With DFT-PBEsol, we obtain for Al6CuGeLa2 (space group P4mm, tetragonal) a DOS within ~0.2 eV of E_F of 0.438 states/eV per atom, a G_VRH of 36.51 GPa, a Hill-averaged Young's modulus of 95.24 GPa, an elastic stiffness c11 of 127.0 GPa, an elastic stiffness c12 of 47.22 GPa and an elastic stiffness c13 of 66.33 GPa.
With r²SCAN+SOC, we obtain for Hg2SnPbAs4 (space group I-42m) a DOS within ~0.2 eV of E_F of 0.126 states/eV per atom.
Calculations on CaCu2Ga2La (space group P-3m1, trigonal) with DFT-PBEsol yield a DOS within ~0.2 eV of E_F of 0.876 states/eV per atom, a free-carrier plasma energy averaged over all directions of 4.556 eV, an unscreened plasma energy in the basal plane of 4.943 eV, a ħω_p,c of 3.662 eV, a direction-averaged ρλ of 11.16 10⁻¹⁶ Ω m² and an ab-plane ρ × λ of 10.02 10⁻¹⁶ Ω m².
With DFT (r2SCAN), we obtain for AgBiMgSr (space group F-43m, cubic) (remark: doubtful) a DOS within ~0.2 eV of E_F of 0.102 states/eV per atom.
Calculations on C2N2Nb3Zr (space group P3m1, trigonal) with vdW-DF-cx yield a DOS within ~0.2 eV of E_F of 0.627 states/eV per atom.
With AM05, we obtain for ordered Pt2Ge0.5Si0.5 (space group P4/mmm, tetragonal) a DOS within ~0.2 eV of E_F of 0.274 states/eV per atom.
With LAK, we obtain for WAl (space group P4/nmm) a DOS within ~0.2 eV of E_F of 0.386 states/eV per atom and a mean Fermi velocity ⟨v_F⟩ of 5.004 10⁵ m/s.
With optB88-vdW, we obtain for CoMn2MoO6 (space group R3, rhombohedral) (remark: doubtful) a DOS within ~0.2 eV of E_F of 0.341 states/eV per atom, a spin polarization P close to the Fermi level of -61.46 % and a highest spin magnetic moment among all atomic sites of 2.178 μB.
With rSCAN, we obtain for NbAg2 (space group P6/mmm) (at 12 GPa) a DOS within ~0.2 eV of E_F of 0.268 states/eV per atom and a mean Fermi velocity ⟨v_F⟩ of 5.796 10⁵ m/s.
Calculations on AlB2-type zirconium diboride with hybrid DFT (HSE06) yield a DOS within ~0.2 eV of E_F of 0.081 states/eV per atom.
With optB88-vdW, we obtain for N3Ta4 (space group I4/mmm, tetragonal) a DOS within ~0.2 eV of E_F of 0.319 states/eV per atom.
With hybrid DFT (HSE06), we obtain for L12-ordered AgCu3 a DOS within ~0.2 eV of E_F of 0.225 states/eV per atom, a G_VRH of 42.48 GPa, a Hill-averaged Young's modulus of 113.5 GPa, an elastic stiffness c11 of 145.8 GPa, an elastic stiffness c12 of 99.49 GPa and an elastic stiffness c44 of 63.69 GPa.
Calculations on ordered GaP0.25Sb0.75 (space group Cm, monoclinic) (-2.4% biaxial strain parallel to (001)) with r²SCAN+SOC yield a DOS within ~0.2 eV of E_F of 0.017 states/eV per atom.
With WC, we obtain for CoLaSi (space group I41md, tetragonal) a DOS within ~0.2 eV of E_F of 0.891 states/eV per atom.
Calculations on AuZn5 (space group P-62m) (at 2.5 GPa) with hybrid DFT (HSE06) yield a DOS within ~0.2 eV of E_F of 0.140 states/eV per atom.
With WC, we obtain for B2Co3Y (space group P6/mmm, hexagonal) (10 GPa) a DOS within ~0.2 eV of E_F of 0.507 states/eV per atom.